We ran rev-vdW-DF2 on atomic O on the TiN(100) surface (1.4 O atoms/nm², most stable site) and found that its Δz of O from the topmost clean-surface atoms (positive outward) is 2.13 Å, its distance from the oxygen atom to its nearest titanium neighbor is 1.66 Å and its Bader charge of the oxygen atom is -0.90 e.

We ran rev-vdW-DF2 on the TS geometry for migration of atomic oxygen into Ru(10-11) (15.1 atoms of O per nm² adsorbed (10 per cell), weakest-bound atom between its most favourable site at most 2.15 Å below the surface and its most favourable site 2.15–4.3 Å below, the others remaining on the surface) and found that its Δz of O from the topmost clean-surface atoms (positive outward) is -2.57 Å, its distance from the oxygen atom to its nearest ruthenium neighbor is 1.87 Å, its distance between O and its nearest O neighbour in the adsorbed layer is 4.21 Å and its Bader charge of the oxygen atom is -0.93 e.

When the transition state for O penetration into the Si-terminated Mo3Si(110) surface (10.3 atoms of O per nm² adsorbed (7 per cell), weakest-bound atom between its most favourable site at most 2.15 Å below the surface and its most favourable site 2.15–4.3 Å below, the others remaining on the surface) is calculated with rev-vdW-DF2, the Δz of O from the topmost clean-surface atoms (positive outward) is -2.38 Å, the distance from the oxygen atom to its nearest silicon neighbor is 1.70 Å, the distance from the oxygen atom to its nearest molybdenum neighbor is 2.03 Å, the distance between O and its nearest O neighbour in the adsorbed layer is 2.87 Å and the Bader charge of the oxygen atom is -1.43 e.

We ran rev-vdW-DF2 on the transition state of O penetration into the stepped Rh(211) surface (9.9 atoms of O per nm² adsorbed (7 per cell), weakest-bound atom between its most favourable site at most 2.15 Å below the surface and its most favourable site 2.15–4.3 Å below, the others remaining on the surface) (remark: a whole plane shifted sideways, so it may depend on the slab's size) and found that its Δz of O from the topmost clean-surface atoms (positive outward) is -2.22 Å, its distance from the oxygen atom to its nearest rhodium neighbor is 1.89 Å, its distance between O and its nearest O neighbour in the adsorbed layer is 3.37 Å and its Bader charge of the oxygen atom is -0.81 e.